Computed values

1. wurtzite AlN, complex formed by a Zn-on-Al substitution and a Si-on-Al substitution, charge +1, spin 1/2, about C1 symmetry, nucleus: Al with 4 N at 1.86 to 1.92 Å, 1.9 Å from the atom with the most spin: HSE06 hybrid DFT quadrupole coupling constant C$_{Q}$(²⁷Al) -4.37 MHz, EFG asymmetry parameter η 0.66, net spin within the atom's Voronoi cell -0.002 electrons, net s-electron spin within the atom's projector augmented-wave sphere -0.003 electrons, site-projected net spin of p character (PAW sphere) -0.004 electrons, d contribution to the site's PAW-sphere spin magnetisation 0.004 electrons
2. α-Al2O3 in R-3c, Ca on Al's site next to Mg on Al's site, charge -1, spin 1/2, about C1 symmetry, nucleus: Al with 6 O at 1.85 to 1.98 Å, 1.85 Å from the atom with the most spin: PBEsol on HSE06 geometries quadrupole coupling constant C$_{Q}$(²⁷Al) -2.07 MHz, net spin within the atom's Voronoi cell -0.001 electrons